Calculated properties

crystal, symmetry, case, functional, remark, result
BaV2F6, P-31m, -, DFT (PBEsol), not the ground state, volume 15.9 Å³/atom
Mg1 P2 Zn2, "P-3m1, #164", -, DFT (PBEsol), without LO-TO splitting, highest zone-center phonon 296 cm-1
Fe2 S1 Se2, "C2, #5", -, r2SCAN meta-GGA, -, density of states within about 0.4 eV of the Fermi level 0.746 states/eV per atom; energy of mixing from Fe2Se3 and Fe2S3 in the R-3c structure 15.04 meV/atom
In1 Se3 Sn1, -, "neutral vacant tin site in a sheet, periodic cell with 30 atoms", DFT-LDA, -, work function 5.94 eV